{"compound": "V_O near the a-HfO2/a-SiO2 interface, model 2", "system": "2.6 Å into the amorphous HfO2 from interface 1, total charge 0, reaction: the O vacancy + H2 → 2 H on its cations", "method": "r2SCAN+rVV10", "remark": "one path at one site in one model; not checked against measurements", "initial-state energy relative to the isolated neutral site and gas-phase H2 [eV]": 0.49, "energy of the transition state with respect to the neutral site plus free H2 [eV]": 1.12}
{"compound": "O vacancy close to the SiO2/Al0.25Ga0.75N interface for the two polar orientations of Al0.25Ga0.75N", "system": "3.0 Å into the amorphous SiO2 from interface 1, the metal face, (0001), of Al0.25Ga0.75N against SiO2, total charge 0, reaction: Si-Si + H2 → Si-H + H-Si", "method": "RPBE", "remark": "one path at one site in one model; not checked against measurements", "initial-state energy relative to the isolated neutral site and gas-phase H2 [eV]": 0.86, "energy of the transition state with respect to the neutral site plus free H2 [eV]": 1.54, "energy of the reaction-path end point relative to the neutral site and H2 at infinite separation [eV]": -0.02}
{"compound": "a regular Hf-O bond near the interface of HfO2 on In-terminated InP(001)", "system": "3.0 Å into the amorphous HfO2 from interface 1, the upper cation-terminated (001) face of InP against HfO2, total charge 0, reaction: Hf-O + H2 → Hf-H + H-O", "method": "RPBE", "remark": "one path at one site in one model; the bonds that change differ from those named; not checked against measurements", "initial-state energy relative to the isolated neutral site and gas-phase H2 [eV]": 0.73, "energy of the transition state with respect to the neutral site plus free H2 [eV]": 1.26, "energy of the reaction-path end point relative to the neutral site and H2 at infinite separation [eV]": 0.84}
{"compound": "intact Zn–O bond near the interface of amorphous Al2O3 on a ZnO(11-20) substrate", "system": "0.1 Å into the ZnO from interface 1, total charge 0, reaction: Zn-O + H2 → Zn-H + H-O", "method": "HSE06", "remark": "one path at one site in one model; the reactants have a lower arrangement; not checked against measurements", "initial-state energy relative to the isolated neutral site and gas-phase H2 [eV]": 2.36}
{"compound": "oxygen vacancy (V_O) in the vicinity of the Al2SiO5/GaN(0001) interface", "system": "3.0 Å into the amorphous Al2SiO5 from interface 1, the Ga face, (0001), of GaN against Al2SiO5, total charge 0, reaction: the O vacancy + H2 → 2 H on its cations", "method": "HSE06", "remark": "one path at one site in one model; may include a change elsewhere in the stack; not checked against measurements", "initial-state energy relative to the isolated neutral site and gas-phase H2 [eV]": 0.48, "energy of the transition state with respect to the neutral site plus free H2 [eV]": 1.28, "energy of the reaction-path end point relative to the neutral site and H2 at infinite separation [eV]": -0.07}